Calculated properties

At the transition-state theory on RPBE//r²SCAN+rVV10 level, the reaction P(SiH3)3(g) → P(SiH3)2* + SiH3* (dissociative adsorption) at the two atoms of one dimer (bare Si and bare Si) on Si(001)-(2×1):H surface, apart from the reacting sites (slab model with a 2.36 nm² lateral cell) (remark: r2SCAN+rVV10 missed its lab check on barriers) shows a log10 of the rate of crossing the barrier in s⁻¹ (from the gas at 1 Torr, per free site, 1000 °C) of 0.3 and a log10 of the rate constant of crossing the barrier in s⁻¹ (from the adsorbed state, 400 °C) of 11.8.